Computed values

* amorphous SiO2 with 4.1 OH per nm², reaction O-H* + Ru(tmm)(CO)3 → O-Ru(CO)3(tmm·H)* (Ru(tmm)(CO)3 = tricarbonyl(trimethylenemethane)ruthenium) at a full inhibitor layer of (dimethylamino)dimethyl(octyl)silane (bound by SiMe2(nOct)(NMe2) + H* → SiC10H23* + C2H7N; 2.8 per nm²), less one molecule per cell,, 1.45 nm² cell, gas at 10 Pa: transition-state theory on rev-vdW-DF2//r²SCAN+rVV10 (remark: not checked against measurements; one patch of a glass that a learned potential made; the reference layer relaxed to a lower form; the slab has a lower form; with estimated vibrations) Arrhenius activation energy of the reaction from the adsorbed state at 250 °C 1.61 eV, log10 of the first-order rate constant for reaction of the adsorbed species, in s⁻¹, at 250 °C -3.6, common logarithm of the rate coefficient for the reverse process (per second) at 250 °C 0.7, log10 of the one-way (forward) rate per site in s⁻¹ at 250 °C, with no reverse reaction -12.0